Simulation summary

At the PBEsol level, Y substituting for Ta in Ta (space group Im-3m) (1.85% Y) shows a mean density of states in a window of roughly ±0.4 eV centred on E_F of 1.279 states/eV per atom.